the wet-etch step in which aqueous HF₂⁻ cleaves the Si-Si bond of the Si(OSiH₃)(SiH₃)₂-SiH₃ cluster representing the silicon underlying the native oxide (microsolvated by 3 extra waters, 1 mol/L etchant, associative route) was studied in LC-ωPBE-D3(BJ)/SMD//B3LYP-D4 (remark: this method missed its lab check), where its Gibbs free energy barrier at 25 °C (largest rise from the reactants or any preceding minimum) equals 97.7 kJ/mol and its log10 of the Eyring rate constant per bond (s⁻¹) at 25 °C and 1 M etchant equals -4.3.
Within DFT (r2SCAN), an O atom (bonded to 1 Ga and 2 Zn; to 1 Ga and 3 Zn without the defect; 2.82 Å from the defect) at an O vacancy (charge +2; the missing O was bonded to 1 Ga and 3 Zn; nearest metals Ga at 2.1 Å, Zn at 2.7 Å, Zn at 2.8 Å, Zn at 2.9 Å and Ga at 3.2 Å) in non-crystalline Ga-Zn oxide of metal composition Ga:Zn = 1:1 (remark: not checked against measurements; a learned potential made the glass; includes a lasting rearrangement of the glass; without the cell's charged background, about 0.2 eV higher per unit of positive charge; with the core hole its sign may differ) is found to have a ΔEB(O 1s, initial state) with respect to the pristine-film O average of -0.52 eV and an initial-state ΔBE(O 1s) vs. the same atom without the defect of -0.47 eV.
Within DFT (r2SCAN), Nb on Zr's site next to Si on Zr's site in monoclinic ZrO2 (P21/c) (charge +1) (remark: such values missed their lab check, which had only other elements) is found to have a Zr 3d initial-state CLS (binding-energy scale, perfect-crystal reference) of one atom at a distance of 2.9 Å from the defect centre of 0.41 eV, a Zr 3d initial-state CLS (binding-energy scale, perfect-crystal reference) of one atom at a distance of 4.0 Å from the defect centre of 0.40 eV, a Zr 3d initial-state CLS (binding-energy scale, perfect-crystal reference) of one atom at a distance of 4.5 Å from the defect centre of 0.45 eV and a Zr 3d initial-state CLS (binding-energy scale, perfect-crystal reference) of one atom at a distance of 4.7 Å from the defect centre of 0.06 eV.
Within hybrid DFT (HSE06), Be on Si's site next to Mg on Si's site in 4H-SiC (P63mc) (4H polytype, charge -1, spin 1/2, on the hexagonal site of Si and the hexagonal site of Si, about C1 symmetry, nucleus: C with 1 Be at 1.78 Å, 2 Si at 1.86 Å and 1 Mg at 2.19 Å, 3.6 Å from the atom with the most spin) (remark: may be spin-contaminated) is found to have an A_iso(¹³C) of 9.16 MHz, a b(¹³C) (where A∥ = a + 2b) of 26.0 MHz, a N↑ − N↓ in the atom's Voronoi cell of 0.271 electrons, a Ns↑ − Ns↓ in the atom's PAW sphere of 0.006 electrons and a p-projected spin magnetization within the atom's PAW sphere of 0.141 electrons.
Within HSE06 on r²SCAN geometries, a Ga atom (neighbours O at 1.84, 1.85 and 1.99 Å; H at 1.56 Å; nearest metal Ga at 2.99 Å; 1.56 Å from the defect) at an O vacancy holding two H (charge 0; as two H on metals; the missing O was bonded to 2 Ga and 1 Zn; nearest metals Ga at 1.8 Å, Ga at 2.4 Å, Zn at 2.6 Å, Ga at 3.0 Å and Ga at 3.6 Å) in amorphous In-Ga-Zn oxide (In:Ga:Zn = 1:4:1) (remark: such values missed their lab check; a learned potential made the glass; includes a lasting rearrangement of the glass) is found to have a ⁷¹Ga C_Q of 27.4 MHz and an EFG asymmetry parameter η of 0.75.
Within DD-PBE0 on HSE06 geometries, S on Si's site next to interstitial F in diamond cubic Si (Fd-3m) (charge 0, spin 1/2, about Cs symmetry, nucleus: Si with 1 S at 2.31 Å and 3 Si at 2.33 to 2.36 Å, with the most spin, mean of 2 alike) (remark: probably depends on the cell's size; sensitive to the k-mesh) is found to have a N↑ − N↓ in the atom's Voronoi cell of 0.063 electrons.
The band of the symmetric C-H stretch of CH3 bonded to Al (one mode per cell) at the reacting site before the step Cl* + AlMe2* → AlMe2Cl (earlier: AlMe2Cl monomer dissociates at its bond to Cl) on bare Ir(111) (1.0 nm² cell) was studied in rev-vdW-DF2 (remark: such values missed their lab check in r2SCAN+rVV10), where its ω_harm equals 2930 cm^-1.
An interstitial W atom (Wᵢ) in alpha-GaN (charge +1, spin 1/2, about Cs symmetry, nucleus: Ga with 4 N at 1.93 to 1.96 Å, 4.01 Å from the atom with the most spin, mean of 2 alike) was studied in hybrid DFT (HSE06) (remark: the isotropic part lacks core polarization), where its Fermi contact term for ⁶⁹Ga equals -8.62 MHz and its b(⁶⁹Ga) (axial hf term, A∥ = a + 2b) equals 0.82 MHz.
The Cu-Cl pair (Cu on Mo's site and Cl on Mo's site) in Mo (Im-3m) (108-site supercell, 2.87 Å apart, on lattice sites 3.15 Å apart, sharing 4 host neighbours) was studied in RPBE on rescaled r²SCAN geometries (remark: the same calculation in r2SCAN missed its lab check on indium's pairs in Cu and Ag), where its Eb (positive if bound) equals 0.365 eV.
Within ωB97M-V/SMD//B3LYP-D4 with 12 explicit outer waters, [Cd(C₃H₃O₄)(H₂O)₅]+ (solvent: water) (octahedral, singlet, ligand bound by 1 carboxyl O, protonated at carboxyl O; ligand, in any protonation state: malonate) is found to have a net IAO charge on the outer-sphere waters of 0.30 e.
Within DFT (r2SCAN), an O atom (bonded to 4 In at 2.05 to 2.39 Å) in amorphous indium gallium zinc oxide with an atomic ratio of In:Ga:Zn = 3:2:1 (sample 7, generated by quenching, no defect introduced) (remark: such values missed their lab check; a learned potential made the glass) is found to have a C_Q(¹⁷O) of -2.95 MHz and an EFG asymmetry parameter η of 0.44.
Within B2GP-PLYP-D3(BJ)//ωB97X-D3(BJ), the gas-phase dissociative ionization e⁻ + ScCp2Br → ScCpBr + Cp⁺ + 2 e⁻ (remark: not checked against measurements) is found to have a thermochemical onset at 0 K of 12.62 eV.
a single Au adatom at a close-packed step of W(110) was studied in transition-state theory on PBEsol with r²SCAN+rVV10's prefactor (remark: the same calculation in r2SCAN+rVV10 missed its lab check on barriers), where its jump rate per path over the step edge to the lower terrace at 25 °C equals 3.6e+07 s⁻¹, its jump rate per path over the step edge to the lower terrace at 100 °C equals 2.8e+08 s⁻¹, its jump rate per path over the step edge to the lower terrace at 250 °C equals 2.9e+09 s⁻¹ and its jump rate per path over the step edge to the lower terrace at 400 °C equals 1.1e+10 s⁻¹.
Within hybrid DFT (HSE06), a substitutional Er impurity at the Zn site (Er_{Zn}) in zinc telluride (ZnTe) (F4̄3m, No. 216) (remark: the carriers may be the host's own; spin-orbit coupling matters here, and is left out; this method missed its lab check; 4f levels left out) is found to have a trap level Et − Ev (+/−) of 2.11 eV and a trap depth Ec − Et (+/−) of 0.22 eV.
Within r²SCAN+rVV10, the reaction Ga-O + HBr → Ga-Br + H-O of one molecule with one Ga-O bond in InGaZnO₄ (amorphous) (at a 1.84 Å scissile bond chosen as representative, where the attacked gallium has 4 O ligands and the leaving oxygen binds 2 Ga and 1 Zn at 118° and 122° to the bond) (remark: this method missed its lab check on reaction energies; a learned potential made the glass; other bonds change too; the search is unsure in glasses with a metal; the molecule falls apart with no barrier; the attacked bond doesn't fully break; includes a lasting rearrangement of the glass) is found to have a reaction Gibbs energy at 25 °C and 1 bar partial pressure of each gas of 2.42 eV, a reaction Gibbs energy at 400 °C and 1 bar partial pressure of each gas of 3.03 eV and a reaction Gibbs energy at 900 °C and 1 bar partial pressure of each gas of 3.81 eV.
Within RPBE//rev-vdW-DF2, Ru(CH2CHCHCH2)(PhEt) adsorbed on Ru(0001) precovered with 0.6 PhEt per nm² (1.59 nm² cell, PhEt: ethylbenzene) (remark: the same calculation in rev-vdW-DF2 missed its lab check on clean surfaces; a bond is so stretched that an adsorbate may be little more than its pieces) is found to have an adsorption energy, with more negative values meaning stronger binding of -0.29 eV and a change in adsorbate binding energy from the clean surface (positive = weakened, negative = strengthened) of 0.45 eV.